Calculated properties

Compound & Symmetry & Method & Volume per atom [Å³ per atom] \\
\hline
tetragonal ordered Ga₀.₈Al₀.₂As & I-4 & PET-OMat-S+D3(BJ) (machine-learned potential) & 23 \\